First-principles data

At the HSE06 level, Sn on the S site in 3R-molybdenum disulfide (space group R3m) (Wyckoff 3a site, 3-fold coordinated by Mo, mean neighbour distance 2.40 Å) shows a closest tin–molybdenum distance, charge state 0 of 2.95 angstrom, a Sn dopant offset from the lattice site at q = 0 of 0.70 angstrom, a closest tin–molybdenum distance, charge state -1 of 2.77 angstrom, a Sn dopant offset from the lattice site at q = -1 of 0.50 angstrom, a closest tin–molybdenum distance, charge state -2 of 2.81 angstrom and a Sn dopant offset from the lattice site at q = -2 of 0.53 angstrom.
According to r²SCAN+rVV10, the surface obtained from bare rutile TiO2(110) by removing 1.7 O per nm² and incorporating 2 F for every O lost (surface unit cell of 1.15 nm²) (remark: a rebuilt layer, which a real surface needn't reach; sensitive to the slab's thickness) has a surface-modification-induced change in vacuum level relative to the electrostatic potential at the slab center of 0.62 eV.
At the HSE06 level, Ta at an interstitial site in germanium (Ge) (at the global minimum of its migration energy profile) (remark: the same calculation in r2SCAN missed its lab check) shows a trace of the relaxation volume tensor for q = +2, E_F at the VBM of 17.3 Å³ and a relaxation volume in charge state +2 with the Fermi level at the conduction band minimum of 33.6 Å³.
At the CCSD(T)//ωB97X-D3(BJ) level, the gas-phase dissociation MoO2(NMe2) → MoO(NMe2) + O (remark: not checked against measurements; some of this molecule's thresholds have a large triples correction) shows a dissociation energy at 0 K of 6.77 eV.
At the PBE0-D3(BJ)//ωB97X-D3(BJ) level, NbF5(C2H4)(g) dissociating to NbF5(g) and C2H4(g) (remark: not checked against measurements) shows a dissociation energy at 0 K of 0.33 eV.
At the rev-vdW-DF2//r²SCAN+rVV10 level, an inhibitor layer of (dimethylamino)trimethylsilane (bound by SiMe3(NMe2) → SiC5H14N* + ½ H2) on clean Cu(110) surface (1.08 nm² surface unit cell) (remark: r2SCAN+rVV10 missed its lab check on layers' densities and losses) shows a reaction energy per newly adsorbed molecule as the surface density rises from 0 to 0.9 molecules/nm² of -0.56 eV, a reaction energy per newly adsorbed molecule as the surface density rises from 0.9 to 1.9 molecules/nm² of -0.44 eV and a reaction energy per newly adsorbed molecule as the surface density rises from 1.9 to 2.8 molecules/nm² of 0.86 eV.
According to r2SCAN, the antiphase boundary on (112) in CuPd (space group Pm-3m) (with a shift of 1/2[11-1]) (remark: rough) has a normal displacement across the fault (positive for expansion) of 0.01 angstrom.
At the CCSD(T)//ωB97X-D3(BJ) level, dissociative attachment of a free electron to an isolated NbS molecule to form Nb⁻ and S (remark: not checked against measurements; some of this molecule's thresholds have a large triples correction; an atom's spin-orbit lowering may be too small) shows a thermochemical threshold at 0 K of 4.63 eV.
At the PBE0-D3(BJ)/SMD//B3LYP-D4 level, the aqueous oxidation of the Si-Si bond of Si(OSiH3)2(SiH3)-SiH3 (a cluster model of silicon under its native oxide) by HO2⁻ (3 further explicit waters, etchant at 1 mol/L, multistep oxidation) (remark: this method missed its lab check; rough, as its top isn't a saddle) shows a Gibbs free energy barrier at 25 °C (largest rise from the reactants or any preceding minimum) of 29.2 kJ mol⁻¹ and a log10 of the pseudo-first-order Eyring rate constant per bond in s⁻¹ at 25 °C and 1 mol/L etchant of 7.7.
At the harmonic transition-state theory on RPBE//rev-vdW-DF2 level, Al(C2H5)Br2(a) → Al(C2H5)Br(a) + Br(a) on Al3Sc(111)-Al/Sc shows a log10 of the forward rate constant in s⁻¹ at 200 °C of 11.5, a log10 of the forward rate constant in s⁻¹ at 300 °C of 11.7, a log10 of the forward rate constant in s⁻¹ at 400 °C of 11.8, a 300 °C reverse rate constant per site at unit coverages, log10(k/s⁻¹) of 9.5 and a common logarithm of the reaction probability per molecule striking the surface from the gas at 300 °C of 0.0.
According to r2SCAN, Ta at an interstitial site in monoclinic hafnium oxide (space group P2_1/c) (spin state with total moment 1 μB for defect charge +4 and 0 μB for defect charge +3) (remark: the spin is unsure; such values missed their lab check) has a Franck–Condon relaxation energy in charge state +4 after a vertical transition from charge state +3 of 0.75 eV, a Huang–Rhys factor in charge state +4, starting from the geometry of charge state +3 of 17, an effective vibrational quantum ħΩ at charge +4 along the generalized coordinate Q between charge states +4 and +3 of 34 meV, a Franck–Condon relaxation energy in charge state +3 after a vertical transition from charge state +4 of 0.72 eV, a Huang–Rhys factor in charge state +3, starting from the geometry of charge state +4 of 17 and an effective vibrational quantum ħΩ at charge +3 along the generalized coordinate Q between charge states +4 and +3 of 33 meV.
According to r2SCAN, a defect pair of As on the Si site and F on the O site in alpha-quartz silica (charge state 0) (remark: such values missed their lab check) has an O 1s core-electron binding energy shift ΔCEBE referenced to defect-free bulk (initial-state model, mean of 2 atoms at a distance of 4.0 Å from the defect centre) of 0.01 eV, an O 1s initial-state CLS (binding-energy scale, perfect-crystal reference) of one atom at a distance of 4.4 Å from the defect centre of 0.09 eV, an O 1s initial-state CLS (binding-energy scale, perfect-crystal reference) of one atom at a distance of 4.5 Å from the defect centre of -0.03 eV, an O 1s initial-state CLS (binding-energy scale, perfect-crystal reference) of one atom at a distance of 4.7 Å from the defect centre of 0.12 eV and a Si 2p initial-state CLS (binding-energy scale, perfect-crystal reference) of one atom at a distance of 5.0 Å from the defect centre of -0.17 eV.
According to PBE0-D3(BJ)//ωB97X-D3(BJ), the gas-phase dissociative electron attachment e⁻ + GeHMeCl → GeHCl + CH3⁻ (remark: not checked against measurements) has a thermochemical threshold at 0 K of 1.90 eV.
According to r2SCAN, Cl on the C site in 4H-silicon carbide (4H polytype, charge +3, on the C site with 4 Si at 1.89 Å, atom: Si with 3 C at 1.82 Å and 1 Cl at 2.38 Å, 2.4 Å from the defect) has a ground-state Bader charge of Si of 2.71 e and a Si Bader charge variation ΔQ with respect to the perfect lattice of -0.03 e.
According to rev-vdW-DF2, the reaction Ru(chd)(CO)3* + O* → Ru(cyclo[CH2CHCHCHCHCH])(CO)3* + OH* on Ru(0001) precovered with 7.5 O per nm² (1.59 nm² cell, chd: 1,3-cyclohexadiene) (remark: this method missed its lab check on clean surfaces' barriers; the clean surface's cell may differ in width) has a coverage-induced shift of the transition-state energy from its clean-surface value, both relative to the gas phase of 1.68 eV.
According to CCSD(T)//ωB97X-D3(BJ), the gas-phase dissociation BaMe2 → BaMe + CH3 (remark: not checked against measurements) has a dissociation energy at 0 K of 2.00 eV.